Calculated properties

Formula & Symmetry & Theory & Remark & Top optical phonon [cm-1] \\
\hline
AlRh2Cu & Fm-3m, cubic & PET-OMat-S (machine-learned potential) & without LO-TO splitting & 291 \\